Computed values

BaCa3S4 (space group Pm-3m) was studied in PET-OMAD-S (machine-learned potential), where its transverse acoustic velocity vT in polycrystalline form equals 3.280 km/s and its ΘD (elastic) equals 368.9 K.
FeNb2RuSb2 (space group P-4m2) was studied in PET-OMAD-S (machine-learned potential), where its transverse acoustic velocity vT in polycrystalline form equals 2.760 km/s and its ΘD (elastic) equals 350.7 K.
Within DFT (PBEsol), ordered Sr0.5Ca0.5WO4 (space group I-4) is found to have a transverse acoustic velocity vT in polycrystalline form of 2.226 km/s, a ΘD (elastic) of 310.3 K and a hole effective mass mh* harmonically averaged over directions of 2.251 m0.
Ti3NbC4 (space group Pm-3m) was studied in DFT (PBEsol), where its transverse acoustic velocity vT in polycrystalline form equals 5.927 km/s and its ΘD (elastic) equals 899.4 K.
Within DFT (PBEsol), ordered LiBr0.25Cl0.75 (space group Pm-3m) is found to have a transverse acoustic velocity vT in polycrystalline form of 2.937 km/s and a ΘD (elastic) of 375.3 K.
Within PET-OMAD-S (machine-learned potential), Ru4Sc3Ti (space group Im-3m) is found to have a transverse acoustic velocity vT in polycrystalline form of 2.708 km/s and a ΘD (elastic) of 364.1 K.
Within PET-OMAD-S (machine-learned potential), B6Hf2Lu (space group R-3m) is found to have a transverse acoustic velocity vT in polycrystalline form of 4.305 km/s and a ΘD (elastic) of 654.4 K.
Within WC, AlAsB2P2 (space group I-4m2) is found to have a transverse acoustic velocity vT in polycrystalline form of 5.078 km/s and a ΘD (elastic) of 677.7 K.